Computed values

KYTi2O6 (Amm2), on the lattice of KYHf2O6 | HSEsol | theoretical smallest direct gap 4.379 eV